Calculated properties

Task: estimate the harmonic transition-state theory on optB88-vdW//rev-vdW-DF2 result for the reaction BC* → B* + C* on Ni/Si-terminated NiSi(111) (remark: the same calculation in rev-vdW-DF2 missed its lab check on barriers).
Answer: log10 of the forward rate constant in s⁻¹ at 200 °C -1.2, log10 of the forward rate constant in s⁻¹ at 300 °C 1.4 and log10 of the forward rate constant in s⁻¹ at 400 °C 3.1

Q: What does DFT-r2SCAN give for wz-ZnO with 4.17% of the O sites vacant and no compensating defects (stress-free, Zn48O46 cell, single domain) (remark: not checked against measurements; may be wrong, to judge by measurements)?
A: The piezoelectric coefficient d33 is 10.9 pm/V, the piezoelectric coefficient d31 is -5.1 pm/V, the piezoelectric coefficient d15 is -10.7 pm/V and the d33,f piezo coefficient of a clamped thin film (c-axis direction) is 5.89 pm/V.

Task: estimate the r2SCAN-D4//ωB97X-D3(BJ) result for the gas-phase dissociative electron attachment e⁻ + Rh(OMe) → Rh⁻ + OCH3 (remark: not checked against measurements; an atom's spin-orbit lowering may be too small).
Answer: Eth (thermochemical, 0 K) 1.51 eV

Q: What does harmonic transition-state theory on rev-vdW-DF2 give for Mo(CO)5(ads) → Mo(CO)4(ads) + CO(ads) on Mo(321) (remark: this method missed its lab check on barriers; the barrier may be too low, as DFT didn't follow the whole path)?
A: The log10 of the forward rate constant in s⁻¹ at 200 °C is 10.7, the log10 of the forward rate constant in s⁻¹ at 300 °C is 11.1, the log10 of the forward rate constant in s⁻¹ at 400 °C is 11.4 and the common logarithm of the rate constant of the back reaction in s⁻¹ per site, at 300 °C and unit coverages is 1.6.

Task: estimate the HSE06//r2SCAN+rVV10 result for fluorinated ZrO2(001) (monoclinic), 7.5 bridging F nm⁻², after adsorption of 1.9 HF nm⁻² (1.07 nm² cell).
Answer: highest occupied state of the slab's upper half relative to the vacuum level -9.31 eV and lowest unoccupied state in the upper half of the slab, referenced to the vacuum level -3.69 eV

Task: estimate the r2SCAN on HSE06 geometries result for a defect pair of a Ga substitutional on Si and a C substitutional on O in quartz (SiO2) in P3_221 (charge 0, spin 1/2, about C1 symmetry, nucleus: Si with 3 O at 1.61 to 1.62 Å and 1 C at 1.83 Å, 1.83 Å from the atom with the most spin).
Answer: spin density integrated over the atom's Voronoi cell 0.025 electrons

Q: What does transition-state theory on HSE06-D3(BJ)//r2SCAN+rVV10 give for the reaction CoCp(CO)2 → Co(C5H5)(CO)* + CO (CoCp(CO)2 = dicarbonyl(cyclopentadienyl)cobalt) on amorphous Al2O3 with 7.2 OH per 100 Å² of surface (1.11 nm² cell, gas at 10 Pa) (remark: r2SCAN+rVV10 missed its lab check on sticking probabilities; includes a surface proton's move; its electronic state is in doubt; one patch of a glass that a learned potential made; the slab has a lower form; with estimated vibrations)?
A: The log10 of the first-order rate constant for reaction of the adsorbed species, in s⁻¹, at 250 °C is 1.0.

Q: What does r2SCAN-D4//ωB97X-D3(BJ) give for the gas-phase dissociative electron attachment e⁻ + SiH3(hfac) → SiH3 + hfac⁻ (hfac: hexafluoroacetylacetonato) (remark: not checked against measurements)?
A: The Eth (thermochemical, 0 K) is -0.16 eV.

Q: What does rev-vdW-DF2 give for CHCHCH/CoSi2(111) (Si-terminated, Si precoverage 16.1 nm⁻²) (1.12 nm² cell)?
A: The minimum bond length from adsorbed-species carbon to surface silicon is 1.84 Å, the d_C–H of the adsorbed species is 1.10 Å and the length of the C–C bond in the adsorbed state is 1.40 Å.

Task: estimate the HSE06 at r2SCAN's lattice result for a defect pair of H in an interstitial position and a Si substitutional on Hf in ferroelectric orthorhombic HfO2 (charge +1, C1 symmetry, local vibrational mode: the highest of 2, mainly a stretch of O-H) (remark: rough, as the stretch pulls hard on its neighbours).
Answer: harmonic frequency ω 3557 cm⁻¹

Q: What does ωB97M-V//r2SCAN+rVV10 give for the reaction O-H* + HfCpCl3 → O-Hf(C5H5)Cl2* + HCl (HfCpCl3 = trichloro(cyclopentadienyl)hafnium) on amorphous Ta2O5 with 4.7 OH per nm² (1.27 nm² cell) (remark: not checked against measurements; one patch of a glass that a learned potential made; other bonds change too; the slab has a lower form)?
A: The ΔEr for forming the adsorbed products from the non-interacting reactants is -1.36 eV, the reaction energy to the fully separated products, referenced to the separated reactants is -0.87 eV and the product desorption energy is 0.48 eV.

Task: estimate the HSE06 on r2SCAN geometries result for a Zn atom (bonded to 5 O; 2.75 Å from the defect) at interstitial H (charge +1; as a hydroxyl; nearest metals In at 2.5 Å, In at 2.7 Å, In at 2.7 Å, In at 2.7 Å and Zn at 2.7 Å) in amorphous 2:2:1 indium-gallium-zinc oxide (remark: such values missed their lab check; a learned potential made the glass; includes a lasting rearrangement of the glass).
Answer: QCC C_Q for Zn-67 -14.3 MHz